{"formula": "β-BaCu₂S₂", "case": "under uniaxial strain of +1.5% in the [110] direction, other dimensions fixed", "experiment": "unstrained BaCu2S2 (α, Pnma): band gap 2.3 eV", "xc": "GLLB-SC", "calculated smallest direct gap [eV]": 2.049}